## transition state 3 for aqueous-phase rupture of the Si–N bond by H₂SO₄ in a Si(NH₂)₂(OH)-NHSiH₃ cluster representing silicon nitride, 3 further explicit waters, etchant at 1 mol/L, its parts already together, associative path; at this point: Si-O breaks and H transfer
ωB97M-V/SMD//B3LYP-D4 results
Si-N WBO (bond to leaving group): 0.70
charge of the central Si in Knizia's intrinsic atomic orbital scheme: 1.76 e
IAO-derived partial atomic charge on the N being displaced: -1.20 e

## Fe–Mo pair (neutral atoms, isolated), lowest electronic state found, relative to the separate atoms
scalar-relativistic Hartree-Fock results
remark: not checked against measurements
interatomic potential energy U(r) at r = 0.6 Å: 986.8 eV
interatomic potential energy U(r) at r = 0.7 Å: 533.8 eV
interatomic potential energy U(r) at r = 0.8 Å: 296.9 eV
interatomic potential energy U(r) at r = 0.9 Å: 172.9 eV
interatomic potential energy U(r) at r = 1 Å: 104.8 eV
interatomic potential energy U(r) at r = 1.1 Å: 65.42 eV